## Si, N_Si–S_Si, charge 0, spin 1/2, about C3v symmetry, nucleus: S with 3 Si at 2.31 Å, part of the defect, 2.31 Å from the atom with the most spin
HSE06 results
remark: the cell is far too small for this state; sensitive to the k-mesh; the isotropic part lacks core polarization
³³S hfcc a_iso: 137 MHz
anisotropic ³³S hyperfine parameter b (A∥ = a + 2b): 1.35 MHz